clean nickel (111) surface, ordered monolayer of the phosphonic acid C8H19O3P (R-PO(OH)2 → RPO3* + H2, R = octyl), 3.85 molecules per nm², 1 per cell by rev-vdW-DF2 (remark: not checked against measurements; uncertain by about 0.2 μB) -> adsorbate-induced shift in the spin moment of the FM slab 0.6 μB per molecule